Calculated properties

DFT (r2SCAN) predicts that O_i near the a-Al2O3/a-SiO2 interface (d = 0.5 Å into a-Al2O3 (interface 2), coordination 1 O + 1 Si for charge +1 and 1 Al + 1 Si for charge -2) (remark: one site in one model; shallow levels aren't counted; the defect moves or rebonds away from this site) has a most stable defect charge state with the Fermi energy at the amorphous Al2O3 valence-band edge of 1 e and a stable charge state with the Fermi level at the conduction band minimum of a-Al2O3 of -2 e.